According to r²SCAN+rVV10, W<sub>4.2</sub>Te<sub>27.8</sub>O<sub>68.1</sub> glass (remark: a learned potential made the glass) has a gravimetric density of 5.793 g/cm^3, a tensile modulus of 46.8 GPa, a cation coordination number (mean) of 4.36, an average bond length d<sub>avg</sub> of 1.966 Å and a formation energy of -1.28 eV/atom.

At the r²SCAN+rVV10 level, germanium-silicon-antimony-tellurium glass (28 at.% Ge, 35 at.% Si, 7 at.% Sb and 30 at.% Te) (remark: a learned potential made the glass) shows a gravimetric density of 4.621 g/cm^3, a tensile modulus of 47.5 GPa, an average coordination number of 3.34, an average bond length d<sub>avg</sub> of 2.523 Å and a formation energy of 0.116 eV/atom.